Computed values

We ran rev-vdW-DF2 on adsorbed Hf(CH$_3$O)(CH$_3$) on Hf/N-terminated HfN(100) and found that its C-O bond length within the adsorbate is 1.42 Å.